Formula, Case, Theory, Local magnetic moment in the atomic spheres of the S at 93.75 fs [μ_B]
"rearranged form of bare monoclinic HfO2(001), then modified (O replaced by S: 0.9 per nm²)", "recoil ejection of S from the surface, kick along the outward normal to the S atom, which has 3 S-Hf bonds to the surface and is outermost, 1.06 nm² cell at 0 K, one trajectory after a recoil of 8.566 eV", r²SCAN molecular dynamics, 0.96